one-shot HSE06 on r2SCAN+rVV10 orbitals and geometries predicts that a free-standing Hf₀.₅Zr₀.₅O₂ slab (parent phase: tetragonal P42/nmc, orientation: (001), cation layers: 6) (Miller indices referred to a 3.6 × 3.6 × 5.2 Å cell, alternating Hf and Zr planes, 1 O replaced by NH per 26 Å² cell on each surface) (remark: not checked against measurements; the bare film is only metastable; it may have no barrier to the lower form; only metastable) has an energy change from the bare film (per O replaced by NH, taking up NH3 and giving off H2O, negative if favorable) of 0.999 eV.
PBEsol on r2SCAN geometries predicts that vacancy-mediated migration of Au in TiSi (titanium monosilicide) (Pnma) (on the Ti site, paired with a V_Ti, axes b < c < a) (remark: not checked against measurements) has a solute-vacancy binding energy (positive if they attract) of 0.46 eV.